{"formula": "Al2S3", "sg": "Cc", "xc": "DFT-r2SCAN", "ρ [g/cm^3]": 2.28, "energy relative to the most stable decomposition products [meV per atom]": -68, "cohesive energy [eV per atom]": 4.45, "experimental value": "Al2S3 (P61): cohesive energy = 4.59 eV per atom (heats of formation); Al2S3 (wurtzite, P63mc): density = 2.55 g/cm³"}
{"formula": "Hg8Cd7SbO16", "sg": "C2/m, #12", "xc": "DFT-HSE06", "ρ [g/cm^3]": 8.68, "energy relative to the most stable decomposition products [meV per atom]": 68}
{"formula": "AgVP2Se6", "sg": "P1, #1", "xc": "r2SCAN+rVV10", "ρ [g/cm^3]": 4.91, "energy relative to the most stable decomposition products [meV per atom]": -24, "cohesive energy [eV per atom]": 3.51}
{"formula": "Cd8Sn8Sb4As12Br", "sg": "P2, #3", "case": "no spin", "xc": "r2SCAN+rVV10", "ρ [g/cm^3]": 5.66, "cohesive energy [eV per atom]": 2.74, "electronic density of states at the Fermi level N(E_F) [per eV per atom]": 0.052}
{"formula": "α-Al2O3", "sg": "R-3c", "xc": "rev-vdW-DF2", "ρ [g/cm^3]": 3.91, "energy relative to the most stable decomposition products [meV per atom]": -295, "experimental value": "density = 4 g/cm³ (hexagonal)"}
{"formula": "W11Ru4", "sg": "P42/mnm", "xc": "DFT-r2SCAN", "ρ [g/cm^3]": 17.44, "energy relative to the most stable decomposition products [meV per atom]": 101, "cohesive energy [eV per atom]": 7.44, "electronic density of states at the Fermi level N(E_F) [per eV per atom]": 0.78}
{"formula": "Ba3Rh(CN)3", "sg": "P6_3/m, #176", "xc": "DFT-r2SCAN", "ρ [g/cm^3]": 4.55, "energy relative to the most stable decomposition products [meV per atom]": -94, "cohesive energy [eV per atom]": 5.62}
{"formula": "ordered ZnSe0.875S0.125", "sg": "F-43m, #216", "xc": "r2SCAN+rVV10", "ρ [g/cm^3]": 5.22, "energy relative to the most stable decomposition products [meV per atom]": 5, "cohesive energy [eV per atom]": 3.06}
{"formula": "CuBe2GaS4", "sg": "I-42m, #121", "xc": "r2SCAN+rVV10", "ρ [g/cm^3]": 3.56, "energy relative to the most stable decomposition products [meV per atom]": 25, "cohesive energy [eV per atom]": 4.35}
{"formula": "VFeCoSi", "sg": "F-43m", "xc": "DFT-r2SCAN", "ρ [g/cm^3]": 7.28, "energy relative to the most stable decomposition products [meV per atom]": 31, "cohesive energy [eV per atom]": 5.09, "electronic density of states at the Fermi level N(E_F) [per eV per atom]": 0.28}
{"formula": "Ti3AlO", "sg": "Cmcm, #63", "xc": "DFT-r2SCAN", "ρ [g/cm^3]": 4.52, "energy relative to the most stable decomposition products [meV per atom]": 2, "cohesive energy [eV per atom]": 5.48, "electronic density of states at the Fermi level N(E_F) [per eV per atom]": 0.57}
{"formula": "Sr15Ni16VO48", "sg": "P1, #1", "xc": "r2SCAN+U", "ρ [g/cm^3]": 5.25, "energy relative to the most stable decomposition products [meV per atom]": 78}
{"formula": "CaAl2O4", "sg": "P2_1, #4", "xc": "DFT-r2SCAN", "ρ [g/cm^3]": 2.94, "energy relative to the most stable decomposition products [meV per atom]": 16, "cohesive energy [eV per atom]": 6.26, "experimental value": "CaAl2O4 (monoclinic, P21/c): density = 2.95 g/cm³"}
{"formula": "TlHgSe", "sg": "P2_1/c, #14", "xc": "DFT-r2SCAN", "ρ [g/cm^3]": 8.50, "energy relative to the most stable decomposition products [meV per atom]": 61, "cohesive energy [eV per atom]": 1.95}
{"formula": "Pa15HfN16", "sg": "Im-3m", "xc": "DFT-r2SCAN", "ρ [g/cm^3]": 13.49, "energy relative to the most stable decomposition products [meV per atom]": 13, "cohesive energy [eV per atom]": 7.32, "electronic density of states at the Fermi level N(E_F) [per eV per atom]": 0.54}
{"formula": "Mn2VAl", "sg": "Fm-3m", "xc": "DFT-r2SCAN", "ρ [g/cm^3]": 5.62, "energy relative to the most stable decomposition products [meV per atom]": -32, "cohesive energy [eV per atom]": 4.04, "electronic density of states at the Fermi level N(E_F) [per eV per atom]": 0.42}
{"formula": "Dy3U2Ru4", "sg": "C2/m", "xc": "DFT-r2SCAN", "ρ [g/cm^3]": 11.54, "energy relative to the most stable decomposition products [meV per atom]": 38, "electronic density of states at the Fermi level N(E_F) [per eV per atom]": 0.67}
{"formula": "SrHf15Ti16Al16", "sg": "P-3m1", "xc": "DFT-r2SCAN", "ρ [g/cm^3]": 7.43, "energy relative to the most stable decomposition products [meV per atom]": 83, "cohesive energy [eV per atom]": 5.06, "electronic density of states at the Fermi level N(E_F) [per eV per atom]": 0.73}
{"formula": "Ag8Ir(BC4N4)7(CN)4", "sg": "P1, #1", "xc": "DFT-r2SCAN", "ρ [g/cm^3]": 2.29, "energy relative to the most stable decomposition products [meV per atom]": 568, "cohesive energy [eV per atom]": 5.56}
{"formula": "La2Al3", "sg": "Cmce, #64", "xc": "DFT-r2SCAN", "ρ [g/cm^3]": 4.65, "energy relative to the most stable decomposition products [meV per atom]": 40, "cohesive energy [eV per atom]": 4.20, "electronic density of states at the Fermi level N(E_F) [per eV per atom]": 0.69}
{"formula": "AgCrF4", "sg": "P21/c", "xc": "r2SCAN+U", "ρ [g/cm^3]": 5.08, "energy relative to the most stable decomposition products [meV per atom]": 13}
{"formula": "alpha-CuGaO2", "xc": "DFT-r2SCAN", "ρ [g/cm^3]": 6.30, "energy relative to the most stable decomposition products [meV per atom]": -12, "cohesive energy [eV per atom]": 4.61, "experimental value": "density = 6.034 g/cm³ (X-ray)"}
{"formula": "Cu4TiTe4", "sg": "I-42m, #121", "xc": "DFT-r2SCAN", "ρ [g/cm^3]": 6.31, "energy relative to the most stable decomposition products [meV per atom]": 0, "cohesive energy [eV per atom]": 3.61}
{"formula": "Mg3P2", "sg": "Ia-3, #206", "case": "no spin", "xc": "DFT-r2SCAN", "ρ [g/cm^3]": 2.07, "cohesive energy [eV per atom]": 3.20, "experimental value": "Mg3P2 (Ia-3): density = 2.055 g/cm³"}